r2SCAN+rVV10 predicts that the reaction Zn-O + H2 → Zn-H + H-O of one molecule with one Zn-O bond in amorphous InGaZnO4 (at one 2.05 Å bond picked as typical, with the attacked Zn bonded to 5 O, and the leaving O to 2 In and 2 Zn at angles of 94°, 101° and 118° to the bond) (remark: a learned potential made the glass) has a zero-point contribution to the precursor-state energy (referenced to the gas-phase molecule and pristine glass) of 0.19 eV. r2SCAN+rVV10 predicts that the reaction Al-O + CH3OH → Al-OCH3 + H-O of one molecule with one Al-O bond in amorphous phase of LaAlO3 (at one 1.72 Å bond picked for a low transition state, with the attacked Al bonded to 4 O, and the leaving O to 1 Al and 2 La at angles of 103° and 143° to the bond) (remark: a learned potential made the glass; other bonds change too) has a zero-point contribution to the precursor-state energy (referenced to the gas-phase molecule and pristine glass) of 0.11 eV. r2SCAN+rVV10 predicts that the reaction Si-O + CH3OH → Si-OCH3 + H-O of one molecule with one Si-O bond in amorphous SiO2 containing one OH for every six silicon atoms (simulated as Si36O75H6) (at one 1.61 Å bond picked for a low product, with the attacked Si bonded to 4 O, and the leaving O to 2 Si at an angle of 141° to the bond) (remark: the glass is a bond-switching model) has a zero-point contribution to the precursor-state energy (referenced to the gas-phase molecule and pristine glass) of 0.09 eV, a ZPE correction to the barrier measured from the separated reactants (free gas and empty glass) of -0.04 eV and a zero-point energy correction to the reaction energy (relative to the free gas and the empty glass) of 0.06 eV. r2SCAN+rVV10 predicts that the reaction Y-O + NH3 → Y-NH2 + H-O of one molecule with one Y-O bond in amorphous phase of Y2Si2O7 (at one 2.37 Å bond picked as typical, with the attacked Y bonded to 7 O, and the leaving O to 1 Si and 2 Y at angles of 87° and 129° to the bond) (remark: a learned potential made the glass; other bonds change too) has a zero-point contribution to the precursor-state energy (referenced to the gas-phase molecule and pristine glass) of 0.12 eV.